First-principles data

Crystal	System	Functional	Remark	E$_B$(N 1s) (adsorbate-free surface E$_{vac}$ = 0, calibrated to one experimental line) [eV]	N 1s binding energy shift relative to the substrate peak [eV]	Initial-state part of BE(N 1s) − BE(substrate N 1s) [eV]	Core-hole screening contribution to the N 1s BE shift relative to the substrate signal [eV]
amorphous Si3N4 with 4.3 NH2 and 4.3 NH per nm²	surface N atom (bonded to 2 H and Si, and to Zr of the adsorbate; donating 2 H bonds to N; 0.8 Å below the adsorbate-free surface's top heavy atom) beside intact adsorbed Zr(NMe2)4, coverage 0.86 per nm²	r2SCAN ΔSCF on r2SCAN+rVV10 geometries	its lab check passed, but had no case like this; one small patch, and a learned potential made the glass; the surface is metastable, as it has a lower form; partly dissociated, with a bond stretched by over 18%; a bond of the surface opens	402.35	1.33	0.96	0.37